Calculated properties

We ran HSE06 ΔSCF on r2SCAN+rVV10 geometries on an F atom (in ClF, which has no bond to the surface; bonded to Cl; accepting an H bond from O) of reacted ClF3 (split into ClF2 (on Hf) and F (on Hf)) on OH-terminated m-HfO2(-111) (terminal OH: 2.3 nm⁻², bridging OH: 2.3 nm⁻²) (coverage 0.76 per nm²) (remark: not checked against measurements; other products may be lower; less sure, as electrons probably drifted into a level that the hole pulls down) and found that its shift in fluorine 1s binding energy from the average for nonequivalent fluorine atoms bonded to chlorine in ClF3 vapor is -2.72 eV.
We ran B2GP-PLYP-D3(BJ)//ωB97X-D3(BJ) on the gas-phase dissociative ionization e⁻ + Ru(EtCp)Et(CO) → Ru(EtCp)(CO)⁺ + C2H5 + 2 e⁻ (remark: not checked against measurements) and found that its 0 K thermochemical threshold energy is 9.33 eV.
When TaNiB2 [No. 62] (r2SCAN structure, axes b < a < c) is calculated with HSE, the ballistic conductance per unit area across the (001) plane is 0.206 ×10¹⁵ S/m², the ballistic conductance per unit area across the (100) plane is 0.450 ×10¹⁵ S/m², the ballistic conductance per unit area across the (010) plane is 0.380 ×10¹⁵ S/m², the ballistic conductance per unit area across the (110) plane is 0.368 ×10¹⁵ S/m², the ballistic conductance per unit area across the (101) plane is 0.387 ×10¹⁵ S/m² and the ballistic conductance per unit area across the (011) plane is 0.363 ×10¹⁵ S/m².
We ran rev-vdW-DF2 on the band of the Si-H stretch of SiH bonded to three Si (one mode per cell) at the reacting site after the step Si2H6(g) → Si2H5* + H* (at two bonded surface atoms (bare Si and bare Si)) on (110)-oriented silicon with hydrogen surface termination outside the reaction site (1.3 nm² cell) (remark: the product may have lower forms) and found that its ω_harm is 2064 1/cm.
When wurtzite AlN co-doped with B (16.7% of cation sites) and Y (16.7% of cation sites) (stress-free, one quasi-random Al32B8Y8N48 cell) is calculated with HSE (remark: not checked against measurements), the lattice parameter a is 3.222 angstrom and the lattice parameter c is 4.857 angstrom.
When P21/c HfO2 co-doped with 3.12% La and 3.12% Al on the cation sublattice, charge-compensated by vacancies on 1.56% of O sites (stress-free, one quasi-random Hf30LaAlO63 cell) is calculated with GGA-PBEsol (remark: not checked against measurements), the mean electronic dielectric constant is 4.91.
We ran HSE on an interstitial H atom in AlSb and found that its nearest-neighbour distance d_NN of H (neighbour: Sb), charge +1 is 1.77 angstrom and its nearest-neighbour distance d_NN of H (neighbour: Al), charge -1 is 1.81 angstrom.
When an O atom (bonded to 2 In and 1 Ga at 1.83 to 2.14 Å) in amorphous mixed oxide of indium, gallium and zinc in the atomic proportions 3:2:1 (defect-free, quenched sample 1) is calculated with r²SCAN (remark: such values missed their lab check; a learned potential made the glass), the oxygen-17 quadrupolar coupling C_Q is 4.85 MHz and the η (EFG) is 0.21.
We ran r2SCAN+rVV10//rev-vdW-DF2 on the conversion of adsorbed CH3CC and adsorbed oxygen into adsorbed CH2CC and adsorbed OH on Mo(321) (remark: the same calculation in rev-vdW-DF2 missed its lab check) and found that its activation barrier from reactants adsorbed at infinite separation is 1.55 eV.
We ran HSE06-D3//r2SCAN+rVV10 on WOCl4 adsorbed on bare Ge(100), with buckled dimers (p(2×2)) (coverage 0.78 per nm², intact) (remark: the same calculation in r2SCAN+rVV10 missed its lab check; at best metastable, as a reacted form is lower in r2SCAN+rVV10) and found that its energy of adsorption, negative when adsorption is favorable is -1.89 eV.
We ran GGA-PBEsol on the step along [001] on the (110) surface of MoSi2 (C11b structure, unreconstructed, one layer high, from the vicinal (320) surface with terraces 11.3 Å wide) (remark: the same calculation in r2SCAN+rVV10 missed its lab check) and found that its step formation energy E_step per unit cell along the step is 1257 meV and its step line energy is 160.7 meV/Å.
When hcp Zn (r2SCAN structure) is calculated with PBEsol + Boltzmann transport with a constant mean free path (remark: the same calculation in r2SCAN missed its lab check), the apparent carrier density 1/(e·abs(⟨R_H⟩)) at 295 K is 4.24 ×10²² cm⁻³ and the Hall-effect mobility at 295 K per nm of carrier mean free path is 1.60 cm²/Vs.
We ran HSE06-D3//r2SCAN+rVV10 on GaCl3 adsorbed on OH-terminated amorphous SiO2 (4.1 OH nm⁻²) (coverage 0.69 per nm², intact) (remark: the same calculation in r2SCAN+rVV10 missed its lab check; one small patch, and a learned potential made the glass; counts from the monomer, though the vapour can be largely dimers; the surface is metastable, as it has a lower form) and found that its energy of adsorption, negative when adsorption is favorable is -1.35 eV.
We ran rev-vdW-DF2 with HSE06 band edges on an interstitial Cr atom in t-ZrO2 (with the pure elements as reservoirs) (remark: a lower state may be missing; not checked against measurements) and found that its formation energy ΔE_f with the Fermi level at the center of the bandgap is 1.06 eV and its ground-state defect charge for E_F − E_V = E_g/2 is 3 e.
When the reaction HfCl4 → HfCl3* + Cl* at a full inhibitor layer of methanesulfonic acid (bound by MeSO3H → CH3SO3* + ½ H2; 6.1 per nm²) on bare W(110) (1.48 nm² cell, gas at 10 Pa) is calculated with transition-state theory on optB88-vdW//r2SCAN+rVV10 (remark: not checked against measurements; a product has no bond to the surface, and might desorb; an inhibitor lifts off the surface, over an unknown barrier; from a constrained structure, not a true saddle; includes a rearrangement of the surface; the inhibitors move aside, over an unknown barrier; the product can fall back, so it assumes a further step that takes 1 s; with estimated vibrations), the log10 of net reaction events per site per second at 150 °C, disregarding competing reactions is 0.7, the log10 of net reaction events per site per second at 250 °C, disregarding competing reactions is -2.1 and the log10 of net reaction events per site per second at 350 °C, disregarding competing reactions is -4.0.
We ran PW6B95-D3(BJ)//ωB97X-D3(BJ) (ωB97X-V for some structures) on the reactant complex of the gas-phase reaction Ru(C6H6) + Si(OH)3(Si(OH)3) → Ru(Si(OH)3)2(C6H6) (triplet; second reactant: a molecular model of an oxygen vacancy, which is an Si-Si bond; surface modeled: silica) (remark: not checked against measurements) and found that its enthalpy change from the free reactants at 298 K is -78.6 kJ/mol.
We ran RPBE//rev-vdW-DF2 on the surface reaction Al(N(CH3)2)2I(ads) → Al(N(CH3)2)I(ads) + N(CH3)2(ads) on γ-TiAl(110) with Al termination (remark: this method puts whole depositions too far uphill) and found that its reaction energy for separately adsorbed reactants and products is -0.09 eV.
When a Zn atom (bonded to 4 O; 3.91 Å from the defect) at interstitial H (charge -1; as H on metal; nearest metals In at 1.8 Å, In at 2.3 Å, In at 2.4 Å, Zn at 2.7 Å and In at 3.4 Å) in amorphous mixed oxide of indium, gallium and zinc in the atomic proportions 5:1:3 is calculated with HSE06 on r2SCAN geometries (remark: such values missed their lab check; a learned potential made the glass; usually not the lowest form at this charge; includes a lasting rearrangement of the glass), the ⁶⁷Zn NQCC (C_Q) is 24.0 MHz.
When the gas-phase dissociation La(iPr-fmd)⁺ (rearranged) → La⁺ + iPr-fmd (iPr-fmd: N,N'-diisopropylformamidinato) is calculated with ωB97M-V//ωB97X-D3(BJ) (remark: not checked against measurements; an atom's spin-orbit lowering may be too small), the E_diss at 0 K is 5.40 eV.
We ran LAK on r2SCAN geometries on an In atom (bonded to 5 O at 2.13 to 2.24 Å) in amorphous In-Ga oxide (In:Ga = 3:1) (defect-free, quenched sample 4) (remark: such values missed their lab check, which had only other elements; a learned potential made the glass) and found that its indium-115 quadrupolar coupling C_Q is 209 MHz.
When polar orthorhombic (Pca21) ZrO2 with Gd on 6.25% of the cation sites and compensating vacancies on 1.56% of the O sites ((001) film at 0% biaxial strain, one quasi-random Zr30Gd2O63 cell, single domain, axis 1 the long one and 3 along the polarization as counted from fluorite) is calculated with r2SCAN+rVV10 (remark: not checked against measurements), the d33,f (clamped film, out-of-plane) is -3.32 pm/V.
We ran PBEsol + Boltzmann transport with a constant mean free path on ScCoB4 [No. 55] (r2SCAN structure, axes c < a < b) (remark: the same calculation in r2SCAN missed its lab check; the mean Hall coefficient's sign depends on the scattering that is assumed) and found that its ordinary Hall coefficient for B ∥ a and ω_cτ ≪ 1 at 295 K (R_H < 0 for electrons) is -0.957 ×10⁻¹⁰ m³/C, its low-field ordinary Hall constant at 295 K for a field applied along the b direction (positive if hole-like) is 3.06 ×10⁻¹⁰ m³/C, its 295 K low-field ordinary Hall coefficient (B along c, electrons negative, holes positive) is -4.01 ×10⁻¹⁰ m³/C and its ordinary R_H at 295 K (low-field limit, directional average, negative if electron-like) is -0.638 ×10⁻¹⁰ m³/C.
When Ni_3/ML-WSe2 (ML = monolayer) (lowest form found, unreacted with the surface) is calculated with rev-vdW-DF2 (remark: the same calculation in r2SCAN+rVV10 missed its lab check; rests on an intact structure that is metastable against reacting with the surface; the flat form isn't level), the energy gain per atom on clustering of isolated adatoms (positive if clustering is favorable) is 0.12 eV and the E_f/atom, referenced to the bulk metal is 1.97 eV.
We ran PBEsol + dilute-defect thermodynamics on interstitial Pt in Pt2Al3 [No. 164] (in an open site, not as a dumbbell, lowest such form found) (remark: not checked against measurements) and found that its effective formation energy at 300 °C in the stoichiometric crystal is 1.21 eV, its apparent activation energy of defect formation at 300 °C for a 0.2 at.% Al excess is 2.22 eV and its apparent activation energy of defect formation at 300 °C for a 0.2 at.% Pt excess is 0.00 eV.